Simulation summary

crystal  space group  case  method  remark  theoretical energy band gap [eV]  experimental value
scandium mononitride  -  (001)-cut slab, about 11 Å thick, with In for the outermost Sc  HSE06  -  1.20  -
zinc-blende gallium(III) phosphide  F-43m  -  r2SCAN  -  1.92  band gap = 2.3 eV (zincblende, 300 K)
LiAgTa<sub>2</sub>Te<sub>6</sub>  C2/m  (010)-oriented surface, 5.5 Å film  PBEsol  doubtful: the gap is so narrow that the bands may be crossed or inverted  0.06  -
phenacite-type germanium(IV) nitride  -  -  HSE06@PBE  -  3.13  -